Calculated properties

[PBE+U] BiMnCo2O6 (space group Cmcm): formation energy = -1.42 eV/atom
[MACE-MPA-0 (machine-learned potential)] ZrVSi2 (space group Pmc21): formation energy = -0.58 eV/atom
[r²SCAN] LiAuS (space group Fddd): formation energy = -0.84 eV/atom
[SevenNet-0 (machine-learned potential)] ordered BaZr0.5Hf0.5O3 (space group P4/mmm): formation energy = -3.35 eV/atom
[TPSS] MoTaTe4 (space group P-6m2) (remark: doubtful: it includes the strain energy of another functional's geometry): formation energy = -0.28 eV/atom
[GGA-PBE] HfNb2N3 (space group C2/m) (remark: doubtful: it includes the strain energy of another functional's geometry): formation energy = -1.29 eV/atom
[rVV10] ordered Zn0.25Cd0.75O (space group I4mm): formation energy = -0.96 eV/atom
[r2SCAN+D3(BJ)] Na4SrSe2F2 (space group P4/mmm) (remark: doubtful: it includes the strain energy of another functional's geometry): formation energy = -1.98 eV/atom
[SevenNet-l3i5 (machine-learned potential)] Sn3NiTe4 (space group R3m) (remark: doubtful: it includes the strain energy of another functional's geometry): formation energy = -0.15 eV/atom
[GGA-PBEsol] Pb2HgS3 (space group P3m1): formation energy = -0.28 eV/atom
[GGA-PBE] CuAu-ordered GaSb0.5As0.5 (space group P-4m2): formation energy = -0.22 eV/atom
[PBE+D3(BJ)] BN, sheet: formation energy = -1.25 eV/atom